Simulation summary

formula & space group & system & method & calculated energy gap [eV] & experiment \\
\hline
CsSrCl3 (cesium strontium chloride) & Cmcm & - & HSE06@PBE & 6.80 & - \\
TaMoS2Se2 & Pm & 2D sheet, 2 monolayers & DFT-PBEsol & 0.00 & - \\
Nb2O5 (niobium oxide) & Pmmn & (010)-oriented surface, t_film = 6.4 Å & DFT-PBEsol & 1.83 & bulk Nb2O5 (amorphous): band gap 3.4 eV \\
orthorhombic perovskite NaSbO3 & - & (100)-oriented surface, t_film = 8.2 Å & DFT-r2SCAN & 1.51 & bulk NaSbO3 (ilmenite, R-3): band gap 3.6 eV \\